Within r2SCAN+rVV10, the surface with Miller indices (001) of Hf0.5Zr0.5O2 in its monoclinic P21/c structure (with water at a chemical potential of -1.5 eV from a free molecule's energy at 0 K, lowest termination found) (remark: this method missed its lab check) is found to have a surface energy of 1.49 J/m².
Within r2SCAN+rVV10, the surface of polar Pca21 ZrO2 cut parallel to the (101) plane (polar axis c, with water at a chemical potential of -1.5 eV from a free molecule's energy at 0 K, lowest termination found, mean of both sides, with H⁺ taken off on the polarization's positive face and H⁺ added on its negative one) (remark: this method missed its lab check) is found to have a surface energy of 1.63 J/m².
the surface with Miller indices (-101) of HfO2 in its monoclinic P21/c structure (with water at a chemical potential of -1.5 eV from a free molecule's energy at 0 K, lowest termination found) was studied in r2SCAN+rVV10 (remark: this method missed its lab check), where its surface energy equals 1.63 J/m².